tetragonal molybdenum mononitride (MoN) [I4/mmm]
functional: PBE
electronic DOS in a window of about ±0.2 eV centered on the Fermi energy: 0.457 states/eV per atom
⟨v_F⟩: 4.873 10⁵ m/s

tetragonal Hf2AuCuSi4 [P-4m2]
functional: PET-MAD-S 1.6 (machine-learned potential)
remark: without LO-TO splitting
top zone-centre optical mode: 338 cm-1

wurtzite magnesium telluride, -1% biaxial strain in the (0001) plane
functional: HSE06
calculated smallest valence-to-conduction band gap at the same k-point: 3.148 eV
measured: unstrained MgTe (β, wurtzite, P63mc): band gap = 3.49 eV (direct)

monoclinic RhCo2 [C2/m]
functional: MACE-MPA-0 (machine-learned potential)
lowest ω_opt(Γ) (< 0 if imaginary): 102.3 cm-1

rock-salt ScSb [Fm-3m]
functional: r2SCAN
remark: without LO-TO splitting
top zone-centre optical mode: 210 cm-1

AuIn2 [Fm-3m]
functional: LAK
electronic DOS in a window of about ±0.2 eV centered on the Fermi energy: 0.353 states/eV per atom
⟨v_F⟩: 11.64 10⁵ m/s

rhombohedral NaSbTe2 [R-3m], +3.6% uniaxial strain along [0001], other dimensions held
functional: CHGNet 0.3.0 (machine-learned potential)
remark: without LO-TO splitting
top zone-centre optical mode: 102 cm-1

RuCu3 [P4/mmm]
functional: PBEsol
electronic DOS in a window of about ±0.2 eV centered on the Fermi energy: 0.797 states/eV per atom
⟨v_F⟩: 4.261 10⁵ m/s